r2SCAN meta-GGA predicts that the $\mathrm{Ag_{i}}$ defect in α-Al$_{2}$O$_{3}$ (net spin 0 μB at charge +1 and 1 μB at charge 0) (remark: the same atoms are lower as another defect; one charge is never the lowest (negative U); this method missed its lab check) has a (+1/0) CTL above the VBM of 6.11 eV and a donor ionization energy (+1/0) of 1.04 eV.
r2SCAN meta-GGA gives vanadium incorporated on the Si sublattice in 3C-SiC (net spin 0 μB at charge +1 and 1 μB at charge 0) (remark: this method missed its lab check) a (+1/0) CTL above the VBM of 1.07 eV and a donor ionization energy (+1/0) of 0.65 eV.